monoclinic FeZr₂S₄ [Cm] by r2SCAN => EFG Vzz (Fe) -0.43 ×10²¹ V/m², quadrupole asymmetry parameter for iron 0.88
Cs3Ag2PuBr9 [P-3m1] by r²SCAN+U => EFG Vzz (Ag) -1.14 ×10²¹ V/m², quadrupole asymmetry parameter for silver 0.30